Simulation summary

Formula, Method, Remark, Thermochemical onset at 0 K [eV]
reaction GeO₂(g) + e⁻ → GeO⁺(g) + O(g) + 2e⁻, PBE0-D3(BJ)//ωB97X-D3(BJ), not checked against measurements, 13.61